First-principles data

At the LAK with a full core hole on r2SCAN geometries level, an O atom (neighbours Zn at 1.85 Å (which has 3 O), In at 2.03 Å (4 O), In at 2.22 Å (6 O); 3.19 Å from the defect) at an O vacancy (charge +2; the missing O was bonded to 2 In and 1 Zn; nearest metals Zn at 2.0 Å, In at 2.0 Å, In at 2.6 Å, Ga at 3.1 Å and Ga at 3.2 Å) in amorphous InGaZnO₄ cooled from the melt at 270 K/ps (convolved with a 1 eV broadening function, energies calibrated on the observed peak of ZnO) (remark: not checked against measurements; a learned potential made the glass) shows an absolute height of the 1st of 3 peaks in the oxygen K-edge absorption spectrum of 1.06 Mb, a maximum cross-section σ_max of O K-edge absorption peak 2 of 3 of 0.70 Mb and an O K-edge absorption cross section at the 3rd of 3 peaks of 0.52 Mb. According to r2SCAN+rVV10, the reaction O-H* + Ni(acac)2 → O-Ni(acac)* + Hacac (first ligand exchange) on hydroxylated alpha-Al₂O₃ (0001) surface with 15.3 bridging OH groups per square nanometre (1.37 nm² simulation cell) has a transition-state interatomic distance of the H–O bond made in the reaction of 1.00 Å, a transition-state interatomic distance of the Ni–O bond made in the reaction of 2.07 Å, a TS bond length of the O–H bond that is cleaved of 1.86 Å, a TS bond length of the shorter of the two Ni–O bonds that are cleaved of 2.02 Å, a R(Ni-O) in the transition-state geometry, longer of the two bonds broken of 3.25 Å and a lower bound on ν_imag at the transition state of 55 1/cm.